Computed values

## Nb⁻ + NH$_{2}$ dissociation channel of gaseous Nb(NH$_{2}$)⁻
ωB97M-V//ωB97X-D3(BJ) results
remark: not checked against measurements; an atom's spin-orbit lowering may be too small
D(0 K): 3.71 eV

## gas-phase dissociation GeMeI3⁻ → GeMeI2⁻ + I
ωB97M-V//ωB97X-D3(BJ) results
remark: not checked against measurements
D(0 K): 1.39 eV

## dissociation of Rh(NO)⁺ into Rh⁺ and NO in the gas phase
ωB97M-V//ωB97X-D3(BJ) results
remark: not checked against measurements; unsure, as CCSD(T) disagrees; an atom's spin-orbit lowering may be too small
D(0 K): 1.55 eV

## gas-phase dissociation Mg(NH2)(OiPr)⁻ → Mg(NH2) + OiPr⁻
ωB97M-V//ωB97X-D3(BJ) results
remark: not checked against measurements
D(0 K): 2.68 eV